Simulation summary

GGA-PBEsol predicts that the (112̄0) facet of dilead trioxide (Pb₂O₃) [R3̄, no. 148] (11.5 Å thick film) has a mean nearest-neighbour distance of 2.185 Å, a height difference between the highest and lowest nuclei in the film of 10.41 Å and a shortest interatomic distance of 2.117 Å.
r2SCAN meta-GGA predicts that LaIrAuGa₂ (100) [P4/nmm, no. 129] (6.4 Å thick film) has a mean nearest-neighbour distance of 2.622 Å, a height difference between the highest and lowest nuclei in the film of 4.727 Å and a shortest interatomic distance of 2.454 Å.
r2SCAN meta-GGA gives TiHfCN (110) [P4/mmm, no. 123] (8.8 Å thick film) a mean nearest-neighbour distance of 2.135 Å, a height difference between the highest and lowest nuclei in the film of 6.719 Å and a shortest interatomic distance of 2.027 Å.
GGA-PBEsol predicts that the (100) surface of LiBaBi [P4/nmm] (14.9 Å film) has a mean nearest-neighbour distance of 3.015 Å, a height difference between the highest and lowest nuclei in the film of 14.57 Å and a shortest interatomic distance of 2.708 Å.